DFT results

r2SCAN+rVV10 gives the band of the rock of CH3 bonded to Al (2 modes per cell) at the reacting site after the step O-H* + O-AlMe2* → (O)2AlMe* + CH4 (earlier: AlMe3 monomer binds at O-H and loses Me as CH4) on amorphous InGaZnO4 surface model (OH coverage = 6.9 nm⁻²) (cell area 1.2 nm²) (remark: not checked against measurements; one small patch, and a learned potential made the glass; noisy force constants; the product may have lower forms) an infrared intensity (per cell, field normal to the surface) of 14 km/mol.
HISS gives interstitial H near the interface of HfO2 on In-terminated InAs(001) (1.3 Å into the InAs from interface 1, the upper cation-terminated (001) face of InAs against HfO2, bonded to 1 O at charge +1, bonded to 1 O at charge -1, Fermi level at the VBM of InAs, against H2 molecules) (remark: one site in one model; not checked against measurements) a formation energy (charge 0) of 1.26 eV.